Calculated properties

At the PBEsol level, Ti diffusion along the Σ5 (310)[001] symmetric tilt grain boundary in fcc Al (remark: the same calculation in r2SCAN missed its lab check) shows a segregation energy relative to the most stable site in bulk Al (negative = favourable) of -0.06 eV.